Computed values

TaWGeSi3 (No. 99), neutral Si_{Ge} center, supercell of 24 atoms; DFT-HSE06; average DOS within approximately ±0.4 eV of the Fermi level 0.188 states/eV per atom
delta-tungsten mononitride (No. 187); PBEsol+SOC; average DOS within approximately ±0.4 eV of the Fermi level 0.529 states/eV per atom
LuRh2 Laves phase, Pt_{Rh} center, 1-in-16 replacement; r2SCAN+rVV10; average DOS within approximately ±0.4 eV of the Fermi level 0.667 states/eV per atom
La2TiIr4Ge3 (P-4m2), neutral H interstitial, 30-atom cell; r2SCAN+D3(BJ); average DOS within approximately ±0.4 eV of the Fermi level 0.619 states/eV per atom
BaPtSnGe2 (I4mm), neutral O interstitial, 25-atom cell; TM; average DOS within approximately ±0.4 eV of the Fermi level 0.355 states/eV per atom
TiNb2Al9 (No. 69), Ge_{Al} center (site 4 of 4), 1-in-27 replacement; DFT-HSE06; average DOS within approximately ±0.4 eV of the Fermi level 0.205 states/eV per atom
Ti4TaAl5 (P2/m), neutral Ta-on-Ti antisite (next to 8 Al and 4 Ti), 30-atom cell; DFT-PBEsol; average DOS within approximately ±0.4 eV of the Fermi level 0.753 states/eV per atom
Ga2AsSb (No. 4); DFT-HSE06; average DOS within approximately ±0.4 eV of the Fermi level 0.332 states/eV per atom
MgPd9Cu2 (No. 123); r2SCAN+SOC; average DOS within approximately ±0.4 eV of the Fermi level 0.848 states/eV per atom
UCo3 (No. 166), Nb_{U} center (20-fold site), dopant: Nb, 11.1%; DFT-HSE06; average DOS within approximately ±0.4 eV of the Fermi level 0.725 states/eV per atom
niobium monosulfide (NbS) (No. 164), F_{S} center, 1-in-18 replacement; WC; average DOS within approximately ±0.4 eV of the Fermi level 0.610 states/eV per atom
Zr5Pt3 (No. 193), Nb_{Zr} center (8-fold site), 1-in-20 replacement; MS-PBEl; average DOS within approximately ±0.4 eV of the Fermi level 0.963 states/eV per atom